DFT results

The band of the antisymmetric N-H stretch of NH2 bonded to two Mo (one mode per cell) at the reacting site before the step NH2* → NH* + H* (earlier: NH2 is adsorbed alone) on bare Mo(110) (1.1 nm² cell) was studied in DFT-PBEsol (remark: not checked against measurements), where its infrared intensity (per cell, field normal to the surface) equals 0.0 km/mol.
Within r2SCAN-D4//ωB97X-D3(BJ), the gas-phase dissociation GaCl2(iPr-amd) → GaCl(iPr-amd) + Cl (iPr-amd: N,N'-diisopropylacetamidinato) (remark: not checked against measurements) is found to have a bond dissociation energy at 0 K of 4.49 eV.
Within DFT-HSE06, the complex formed by a Mg atom occupying a Zr lattice site and a N atom occupying an O lattice site in baddeleyite (ZrO₂) (charge +2, spin 1/2, on the O site with 3 Zr at a mean 2.09 Å, about C1 symmetry, nucleus: O with 1 N at 1.31 Å and 2 Zr at 2.17 to 2.47 Å, 1.31 Å from the atom with the most spin) is found to have an isotropic ¹⁷O hyperfine coupling a of -21.3 MHz, an axial ¹⁷O hyperfine coupling b (A∥ = a + 2b) of -37.8 MHz, a quadrupole coupling eQVzz/h of ¹⁷O of -11.5 MHz, a field-gradient asymmetry η of 0.61, a net spin on the atom (in its Voronoi cell) of 0.212 electrons and a net s spin on the atom (in its PAW sphere) of 0.004 electrons.
A freestanding 0.39 nm (101) film of Ta₂Si (I4/mcm, No. 140) (slab of 6 atomic planes cleaved to leave Ta 0.34 Å above the underlying Si plane on each face, conduction along [1-1-1] at 300 K) was studied in PBEsol on rescaled r2SCAN geometries (remark: not checked against measurements), where its ballistic conductance per width equals 2.69 G₀/nm, its ballistic conductance per cross-sectional area equals 0.534 ×10¹⁵ S/m², its ratio to the bulk's ballistic conductance per area equals 1.21 and its ratio to the bulk's conductivity (at the same constant relaxation time) equals 0.862.
Within optB88-vdW on rev-vdW-DF2 geometries, an ordered monolayer of the alcohol C10H5F17O (R-OH → RO* + H*, R = 1H,1H,2H,2H-perfluorodecyl, H* on a surface anion) on anatase-type TiO₂ with a clean exposed (101) plane (2-molecule cell, 2.07 molecules/nm²) (remark: this kind of calculation missed its lab check; such changes were mostly too negative) is found to have a change in work function on coating (the step in the vacuum level, with no band bending) of -0.74 eV.
Within DD-RSH-CAM, a Ca atom occupying a Mg lattice site in MgAl₂O₄ spinel (Fd-3m, No. 227) is found to have a distance from the Ca atom to its nearest neighbour, O (charge +1) of 2.09 Å, a displacement of the Ca atom from the lattice site (charge +1) of 0.01 Å, a distance from the Ca atom to its nearest neighbour, O (charge 0) of 2.10 Å and a displacement of the Ca atom from the lattice site (charge 0) of 0.01 Å.
the reaction Al(CH3CH(CH2)CH3)(acac)* → Al(CH3CH(CH2)CH3)* + acac* on Al-terminated Ni2Al3(10-11) (acac: acetylacetonate) was studied in rev-vdW-DF2 (remark: this method puts whole depositions too far uphill), where its reaction energy (each species adsorbed separately) equals 0.22 eV.
the reaction Ru(CH3)Cp(CO)2* + H* → Ru(CH3)(CO)2* + CpH* on Ru(0001) precovered with 10.1 H per nm² (in-plane cell area 1.59 nm²) was studied in harmonic transition-state theory on rev-vdW-DF2 (remark: this method missed its lab check on clean surfaces' barriers; the layer rearranges into a higher form than its reference, and a lower one may exist; the search may have missed a lower arrangement of the layer; the path may rise further; only an estimate, as no saddle converged; may be too fast, as any rise to the separated fragments isn't counted), where its log10 of the forward rate constant in s⁻¹ (200 °C, per site at unit coverages) equals -14.0, its log10 of the forward rate constant in s⁻¹ (300 °C, per site at unit coverages) equals -8.9 and its log10 of the forward rate constant in s⁻¹ (400 °C, per site at unit coverages) equals -5.4.
A surface Ti atom (bonded to 8 Si, and to 5 C of the adsorbate; 0.4 Å above the adsorbate-free surface's top heavy atom) beside intact adsorbed HfCp(NMe2)3 on bare (001) surface of C54-TiSi₂ (0.64 nm⁻² coverage) was studied in RPBE ΔSCF on r2SCAN+rVV10 geometries (remark: its lab check passed, but had no case like this; the thin slab distorts; the surface is metastable, as it has a lower form; partly dissociated, with a bond stretched by over 18%; its calibration, in a metal, may not carry over; at best metastable, as a reacted form is lower), where its core-level Ti 2p3/2 binding energy (from the Fermi level, calibrated to one measured line) equals 454.24 eV.
an unsupported (210) nanosheet comprising 8 cationic layers of antipolar Pbca-Hf₀.₅Zr₀.₅O₂ (Miller indices referred to a 10.0 × 5.2 × 5.1 Å cell, alternating Hf and Zr planes, 6 H₂O adsorbed per 73 Å² cell on each surface) was studied in r2SCAN+rVV10 (remark: not checked against measurements; sensitive to the arrangement of H), where its mean bond length of O bound to 3 cations (at the face with the lower vacuum level) equals 2.10 Å, its mean Bader charge of O bound to 3 cations (at the face with the lower vacuum level) equals -1.32 e, its mean bond length of OH bound to 1 cation (at the face with the lower vacuum level) equals 2.10 Å, its mean Bader charge of OH bound to 1 cation (at the face with the lower vacuum level) equals -0.68 e, its mean bond length of OH bound to 2 cations (at the face with the lower vacuum level) equals 2.19 Å and its mean Bader charge of OH bound to 2 cations (at the face with the lower vacuum level) equals -0.70 e.
Be diffusion by exchange with a vacancy in OsAl (Pm-3m, No. 221) (occupying the Al lattice site, associated with a missing Al atom) was studied in optB86b-vdW on r2SCAN geometries (remark: the same calculation in r2SCAN missed its lab check; an upper bound), where its activation energy of diffusion at a fixed vacancy concentration equals 3.34 eV.
Within DFT-HSE06, Au on Si's site in zinc-blende SiGe (F-43m) (an ordered alloy, charge 0, spin 1/2, about Cs symmetry) (remark: not the lowest state that a search found; the ground state is unsure; sensitive to the k-mesh) is found to have a net spin on all the Au atoms of 0.17 electrons, a net spin on all the Ge atoms of 0.57 electrons and a net spin on all the Si atoms of 0.27 electrons.
Ir on Si's site in β-Si3N4 (P63/m) (charge +1, no free-carrier scattering, 1e20 defects/cm³, 300 K, relaxation-time approximation) was studied in HSE06 (partly with r2SCAN force constants) + T-matrix and Boltzmann transport (remark: the same calculation in r2SCAN missed its lab check on dopants that give free carriers; the defect's scattering is probably a little low; this method makes the pure crystal's conductivity far too high), where its phonon frequency (below which 50% of the heat is carried) equals 6.1 THz and its phonon mean free path (below which 50% of the heat is carried) equals 33 nm.
An H atom (neighbours Ga at 1.60 Å (which has 3 O), Zn at 1.93 Å (3 O); nearest O at 2.55 and 2.61 Å) at an O vacancy holding two H (charge 0; as two H on metals; the missing O was bonded to 2 Ga and 1 Zn; nearest metals Ga at 1.8 Å, Ga at 1.9 Å, Zn at 2.5 Å, Ga at 2.6 Å and Zn at 3.2 Å) in amorphous mixed oxide of indium, gallium and zinc in the atomic proportions 1:3:6 was studied in LAK on r2SCAN geometries (remark: such values missed their lab check, which had only other elements; a learned potential made the glass), where its quadrupole coupling C_Q of ²H equals 0.065 MHz and its field-gradient asymmetry η equals 0.32.
Within r2SCAN+rVV10//rev-vdW-DF2, CH₃CH₂O adsorbed on the (111) face of rhodium after preadsorption of 1.9 C5H4CH3 groups per nm² (in-plane cell area 1.57 nm²) (remark: the same calculation in rev-vdW-DF2 missed its lab check on clean surfaces; the slab's lower magnetic state isn't used) is found to have a formation energy (against CH4(g), H2O(g) and H2(g)) of 1.38 eV.
The band of the Ga-O stretch of O bonded to two Ga and two Zn (one mode per cell) at the reacting site before the step O-H* + O-ZnEt* → (O)2Zn* + C2H6 (earlier: ZnEt2 binds at O-H and loses Et as C2H6) on amorphous InGaZnO₄ with a surface OH density of 6.9 nm⁻² (in-plane cell area of 1.2 nm²) was studied in r2SCAN+rVV10 (remark: one small patch, and a learned potential made the glass), where its mean length of the stretching bonds equals 1.942 Å and its Cartesian force constant between the bond's two atoms (along the bond) equals 7.2 eV/Å².
Within HSE06 (relaxed in HSE06), substitutional F on the O site in amorphous Ga-Zn-O (Ga:Zn = 5:1) (at an O site with original Ga–O bond lengths of 1.81, 1.87 and 1.96 Å, E_F at the CBM, referenced to ½F₂ and ½O₂) (remark: a learned potential made the glass; not checked against measurements; one site in one model) is found to have a formation energy (charge +1) of -0.19 eV.
a (110) superlattice of perovskite SrTiO3 and SrHfO3 (1 and 3 cation planes in turn, stress-free, space group P21) was studied in r2SCAN+rVV10 (remark: not checked against measurements), where its effective coordination number of Ti equals 5.3, its largest displacement of Ti from its ideal site equals 0.16 Å, its mean bond length of Hf equals 2.071 Å, its shortest bond of Hf equals 2.057 Å, its effective coordination number of Hf equals 6 and its largest displacement of Hf from its ideal site equals 0.05 Å.
Within rev-vdW-DF2, the band of the O-H stretch of hydrogen-bonded OH bonded to Si (the 2nd highest in wavenumber of 3 such; one mode per cell) at the reacting site after the step O-SiMe3* + Sn(NMe2)4 → O-Sn(NMe2)3* + SiMe3(NMe2) (earlier: SiMe3(NMe2) binds at O-H and loses NMe2 as HNMe2) on α-cristobalite SiO2(101) with 4.9 single silanols per nm² (1.6 nm² cell) (remark: the product may have lower forms) is found to have a mean length of the stretching bonds of 1.002 Å.
Within DFT-r2SCAN, interstitial C near the interface of nitrided SiO2 on the polar faces of 4H-SiC (0.4 Å into the 4H-SiC from interface 1, the Si face, (0001), of 4H-SiC against nitrided SiO2, bonded to 4 Si at charge +2, bonded to 4 Si at charge -2, Fermi level at the VBM of 4H-SiC, against graphite) (remark: one site in one model; the defect moves or rebonds away from this site; not checked against measurements) is found to have a formation energy (charge +1) of 3.86 eV, a formation energy (charge 0) of 4.82 eV, a formation energy (charge -1) of 6.57 eV and a formation energy (charge -2) of 8.94 eV.
The reaction Al* + 3 F* + DME(g) → Al vacancy + AlF3(DME)(g) (DME = 1,2-dimethoxyethane) at a top Al atom (originally bonded to 3 F and 3 O) on α-Al₂O₃(0001) slab with a fluorinated surface holding 10.2 F per nm² (for a reconstructed variant of the surface, lateral cell area 1.37 nm²) was studied in RPBE//r2SCAN+rVV10 (remark: not checked against measurements; the surface has many rebuilt forms, and lower ones may exist), where its overall reaction energy per atom removed equals 1.88 eV.
Within r2SCAN-D4//rev-vdW-DF2, gaseous In2(C5H9O2)2(C4H9)4 in the saturated vapor over solid In2(C5H9O2)2(C4H9)4 (C5H9O2 has SMILES [O-]CC1CCCO1, C4H9 has SMILES [CH2-]C(C)C) (hypothetical P-1 molecular crystal with the packing of its Al counterpart, primitive cell with Z = 1) (remark: the same calculation in rev-vdW-DF2 missed its lab check on differences between like compounds; melting and decomposition are ignored; this method overstates metal-organics' vapor pressures, on average over tenfold) is found to have a mole fraction (at the temperature where the vapor pressure is 1 Torr) of 1.
An O atom (bonded to 4 Zn; 3.38 Å from the defect) at an O vacancy (charge 0; the missing O was bonded to 4 Zn; nearest metals Zn at 1.7 Å, Zn at 1.8 Å, Zn at 1.9 Å, Zn at 2.1 Å and Zn at 3.2 Å) in amorphous oxide of In and Zn in the atomic ratio 1:5 was studied in HSE06 on r2SCAN geometries (remark: such values missed their lab check; a learned potential made the glass; it may ionize in a larger cell; the sign means little, as η is near 1), where its quadrupole coupling C_Q of ¹⁷O equals 3.82 MHz.
the product complex formed when RhF₆ is protonolyzed by CH₃C(O)OH in the gas phase to Rh(CH₃C(O)O)F₅ and HF (total spin 3/2) was studied in r2SCAN-D4//ωB97X-D3(BJ) (remark: not checked against measurements), where its enthalpy at 298 K relative to the separated reactants equals -61.1 kJ/mol.